Simulation summary

Ru [P63/mmc, #194], brittle cleavage along a (0001) sheet of Au solutes occupying Ru lattice sites, Au coverage 3.95 atoms nm⁻² or 1 per 4 primitive 1×1 cells, no net cell charge, cleavage through a 2.13 Å interlayer gap; r2SCAN+rVV10 on r2SCAN geometries (remark: not checked against measurements); change in the rigid work of separation per Au atom (from the pure crystal's): -1.62 eV; peak traction (in rigid separation, estimated at r2SCAN's peak opening): 36.4 GPa; relative change in the peak traction (from the pure crystal's, estimated at r2SCAN's peak opening): -13.3 %